crystal & symmetry & system & method & remark & result & expt. \\
\hline
(0 0 1)-oriented K2Se3Te surface & P21/c, no. 14 & slab thickness = 6.3 Å & r2SCAN & - & surface energy 0.12 J/m² & - \\
(1 1 0)-oriented AsCaMgSbSr surface & Cmc21, no. 36 & slab thickness = 8.7 Å & PBEsol & - & ionization potential 3.14 eV & - \\
InGa5Se2S4 & Cm & Te substituting for Se (site 2 of 2), 1 in 6 & HSE12 & - & theoretical widest gap near the Fermi level 2.281 eV; theoretical gap between filled and empty levels 2.281 eV & - \\
(1 0 0)-oriented Ag2SnY2 surface & P4/mbm, no. 127 & slab thickness = 15.2 Å & PBEsol & - & surface energy 1.20 J/m² & - \\
AgO3Ru & Pmmm, no. 47 & - & PBEsol & - & density of states within about 0.4 eV of the Fermi level 0.593 states/eV per atom & - \\
HfTiZn2 & Fm-3m, no. 225 & indium substituting for zinc, substitution level 1/16 & r2SCAN & - & density of states within about 0.4 eV of the Fermi level 0.554 states/eV per atom & - \\
MoN2Zr & R-3, no. 148 & niobium substituting for zirconium (site 2 of 2), substitution level 1/12 & TM & - & density of states within about 0.4 eV of the Fermi level 0.327 states/eV per atom & - \\
(11-20)-oriented AuC2Hf4P surface & P-6m2, no. 187 & slab thickness = 8.3 Å & r2SCAN & - & surface energy 2.18 J/m² & - \\
BiFrNa2 & Pmmn, no. 59 & - & PET-MAD-S 1.6 (machine-learned potential) & - & lowest optical phonon at the zone centre (negative if imaginary) 22.34 cm⁻¹ & - \\
Ga4PdRh3Y2 & C222, no. 21 & zirconium substituting for yttrium, substitution level 1/6 & PBEsol & - & substitution energy 1.14 eV & - \\
Ga3NP2 & Imm2 & (010) surface, 16.4 Å film & HSE06 & - & surface energy 0.84 J/m² & - \\
(11-20)-oriented CN2NbZr2 surface & P-3m1, no. 164 & slab thickness = 9.6 Å & PBEsol & - & work function 3.07 eV & - \\
BaO8V3 & P21/m, no. 11 & palladium substituting for vanadium (site 3 of 3), substitution level 1/12 & r²SCAN+D3(BJ) & - & net spin moment of the cell 3 μB; largest spin moment on one atom 0.685 μB & - \\
ZrO2 & Pca21 & (110) surface, 10.9 Å film & r2SCAN & - & surface energy 1.63 J/m² & ZrO2 (monoclinic, P21/c): mean surface energy 2.9 J/m² (surface enthalpy, hydrated surface, averaged over facets, calorimetry on nanoparticles) \\
PdGaO2 & P63/mmc & neutral Ga vacancy, 32-atom cell & r2SCAN & - & mean outward shift of the defect site's first shell of neighbours 0.109 Å; largest shift of a host atom 0.109 Å & - \\
Al2N8Si3Zn3 & Pm, no. 6 & - & PBEsol & - & energy of formation -0.68 eV per atom & - \\
Sc4ZrNi5 & P4/mmm & - & r2SCAN & - & lattice constant a 3.147 Å; lattice constant c 15.94 Å; density 5.936 g/cm³; mean distance to the nearest neighbour 2.721 Å; shortest distance between two atoms 2.707 Å & - \\
CuGe2PdSr & I-4m2, no. 119 & - & PBEsol & - & bulk modulus 85 GPa & - \\
Ge2Ir3SiTi3 & P-62m, no. 189 & - & PBEsol & doubtful: the cell and its end members may not have kept one structure & energy of mixing from TiIrGe and TiIrSi in the P-62m structure -25.80 meV/atom & - \\
B2CoFe2 & P4/mbm, no. 127 & - & PBEsol & - & lowest optical phonon at the zone centre (negative if imaginary) 140.0 cm⁻¹ & - \\
(0 1 0)-oriented Au3Mg2Y3Zn surface & Amm2, no. 38 & slab thickness = 19.5 Å & HSE06 & - & theoretical band gap 0.00 eV & - \\
CoFeHfSi2 & I-4m2, no. 119 & - & PBEsol & - & elastic constant C33 352.1 GPa; elastic constant C44 114.0 GPa; Poisson's ratio (Hill average) 0.270; longitudinal speed of sound in a polycrystal 6.321 km/s; transverse speed of sound in a polycrystal 3.547 km/s; elastic Debye temperature 498.4 K & - \\
(1 1 0)-oriented Mn4Si2Y surface & Cmmm, no. 65 & slab thickness = 14.7 Å & r²SCAN-L & - & work function 4.94 eV & - \\
(1 0 1)-oriented B2Cr3 surface & P4/mbm, no. 127 & slab thickness = 7.6 Å & PBEsol & - & mean distance to the nearest neighbour 1.985 Å; distance between the film's outermost nuclei 6.811 Å; shortest distance between two atoms 1.741 Å & - \\